TiMoN2 (P-6m2) by r2SCAN => near-Fermi-level density of states (DOS, window half-width ≈ 0.2 eV) 0.416 states/eV per atom, ⟨v_F⟩ 4.612 10⁵ m/s
Ir2Sr (No. 227), -3.6% uniaxial deformation along [111], cell otherwise fixed by PBE => near-Fermi-level density of states (DOS, window half-width ≈ 0.2 eV) 1.010 states/eV per atom, strain energy E_s 19.87 meV atom⁻¹, stress along the uniaxial loading direction (positive for tension) -9.413 GPa
SnMoS4 (No. 164) by rev-vdW-DF2 => near-Fermi-level density of states (DOS, window half-width ≈ 0.2 eV) 0.236 states/eV per atom
Ta4HfC5 (No. 71), uniaxial strain ε = +1% along [001] by LAK => near-Fermi-level density of states (DOS, window half-width ≈ 0.2 eV) 0.249 states/eV per atom
Ga2Au2S3Te, sheet by PBE => near-Fermi-level density of states (DOS, window half-width ≈ 0.2 eV) 0.218 states/eV per atom
ordered NiGe0.25Si0.75 (No. 6), -1.5% biaxial strain parallel to (001) by PBE => near-Fermi-level density of states (DOS, window half-width ≈ 0.2 eV) 0.289 states/eV per atom, strain energy E_s 5.411 meV atom⁻¹, mean in-plane normal stress in the tension-positive convention -4.514 GPa
C15 HfW2 (Fd-3m), +3% uniaxial strain along [111], other dimensions held by PBE => near-Fermi-level density of states (DOS, window half-width ≈ 0.2 eV) 0.434 states/eV per atom, strain energy E_s 17.46 meV atom⁻¹, stress along the uniaxial loading direction (positive for tension) 10.06 GPa
PbBeSTe (No. 160) by LDA (remark: doubtful) => near-Fermi-level density of states (DOS, window half-width ≈ 0.2 eV) 0.261 states/eV per atom
CrWSn2S8, sheet by optB86b-vdW (remark: doubtful: the average over energy may be far from the value at the Fermi level itself, and can even change the other way) => near-Fermi-level density of states (DOS, window half-width ≈ 0.2 eV) 0.401 states/eV per atom
Sr2Cu2SiGe (Pmm2), -2% biaxial strain in the (001) plane by PBEsol => near-Fermi-level density of states (DOS, window half-width ≈ 0.2 eV) 0.595 states/eV per atom, strain energy E_s 5.116 meV atom⁻¹, mean in-plane normal stress in the tension-positive convention -1.780 GPa
TiNbSr2O6 (No. 123), (110) biaxial strain, ε_∥ = +3%, ε_⊥ = 0 by rev-vdW-DF2 (remark: doubtful: the k-mesh, or the interpolation on it, may be too coarse) => near-Fermi-level density of states (DOS, window half-width ≈ 0.2 eV) 0.208 states/eV per atom
MoPt2-type Pt2V, +2.4% biaxial strain parallel to (100) by LAK => near-Fermi-level density of states (DOS, window half-width ≈ 0.2 eV) 0.631 states/eV per atom, ⟨v_F⟩ 5.192 10⁵ m/s
CdSnP2 (R3m), +1.5% uniaxial strain along [0001] by PBEsol => near-Fermi-level density of states (DOS, window half-width ≈ 0.2 eV) 0.147 states/eV per atom, strain energy E_s 1.510 meV atom⁻¹, stress along the uniaxial loading direction (positive for tension) 1.322 GPa, ⟨v_F⟩ 3.493 10⁵ m/s
PtNiAsI (No. 156), under 6 GPa pressure by PBE => near-Fermi-level density of states (DOS, window half-width ≈ 0.2 eV) 0.552 states/eV per atom, ⟨v_F⟩ 3.815 10⁵ m/s
InNiPt2 (No. 12) by rSCAN => near-Fermi-level density of states (DOS, window half-width ≈ 0.2 eV) 0.683 states/eV per atom, ⟨v_F⟩ 4.300 10⁵ m/s
TaTiSr2O6 (No. 87) by r2SCAN => near-Fermi-level density of states (DOS, window half-width ≈ 0.2 eV) 0.221 states/eV per atom
TiF (No. 131), under 10 GPa pressure by PBE => near-Fermi-level density of states (DOS, window half-width ≈ 0.2 eV) 0.968 states/eV per atom, ⟨v_F⟩ 2.768 10⁵ m/s
Sn2SiC (Cm) by WC => near-Fermi-level density of states (DOS, window half-width ≈ 0.2 eV) 0.162 states/eV per atom
CoNi4Cu5 (P-6m2), -2.25% biaxial strain in the (0001) plane, other dimensions held by PBE (remark: doubtful) => near-Fermi-level density of states (DOS, window half-width ≈ 0.2 eV) 1.067 states/eV per atom, strain energy E_s 16.57 meV atom⁻¹, mean in-plane normal stress in the tension-positive convention -11.27 GPa
MgCu4Sn (F-43m) by PW91 (remark: doubtful) => near-Fermi-level density of states (DOS, window half-width ≈ 0.2 eV) 0.148 states/eV per atom
VTa2C3 (No. 71), -2.4% biaxial strain parallel to (100) by PBEsol => near-Fermi-level density of states (DOS, window half-width ≈ 0.2 eV) 0.419 states/eV per atom, strain energy E_s 28.07 meV atom⁻¹, mean in-plane normal stress in the tension-positive convention -18.18 GPa
InCuBaH6 (No. 216) by PBE => near-Fermi-level density of states (DOS, window half-width ≈ 0.2 eV) 0.132 states/eV per atom
1T-TiSe2 by LDA => near-Fermi-level density of states (DOS, window half-width ≈ 0.2 eV) 0.327 states/eV per atom, ⟨v_F⟩ 4.258 10⁵ m/s
Ga2Ni2Ce (No. 139) by r2SCAN => near-Fermi-level density of states (DOS, window half-width ≈ 0.2 eV) 1.001 states/eV per atom, spin polarization near E_F 11.01 %